Calculated properties

RPBE on r2SCAN geometries predicts that the recoil ejection of AlF from the surface of non-crystalline Al2O3 with F, in reconstructed form (kick along the outward normal to the group AlF as a whole, which has 3 Al-O bonds to the surface and whose Al lies 1.40 Å below the highest atom, 1.11 nm² cell at 0 K) (remark: not checked against measurements; a learned potential made the glass) has a frozen-atom removal energy (to take neutral AlF far away with every atom frozen) of 9.38 eV.
HSE06 on r2SCAN+rVV10 geometries gives wurtzite-structure AlN containing 12.5 at.% magnesium and 4.17 at.% tungsten relative to total cations (stress-free, one quasi-random Al40Mg6W2N48 cell, uniform polarization reversal through the layered hexagonal structure) a calculated band gap (at the transition state) of 1.94 eV.
transition-state theory on RPBE//r2SCAN+rVV10 gives the ligand transfer F* + BI3 → I* + BFI2, which hands I to a top Si atom (originally bonded to 3 O and 1 F) on α-cristobalite SiO2(101) with 4.9 × 10¹⁴ F atoms per cm² (1.63 nm² cell) (remark: r2SCAN+rVV10 missed its lab check on barriers) a log10 of the rate of crossing the barrier in s⁻¹ (from the gas at 1 Torr, per free site, 150 °C) of -24.0, a log10 of the rate of crossing the barrier in s⁻¹ (from the gas at 1 Torr, per free site, 250 °C) of -19.4 and a log10 of the rate of crossing the barrier in s⁻¹ (from the gas at 1 Torr, per free site, 350 °C) of -16.3.
CCSD(T)//ωB97X-D3(BJ) predicts that the gas-phase protolysis HfF4 + PH3 → Hf(PH2)F3 + HF (remark: the same calculation in ωB97M-V missed its lab check on transition metals' reaction enthalpies) has a reaction enthalpy at 298 K of 164.2 kJ/mol.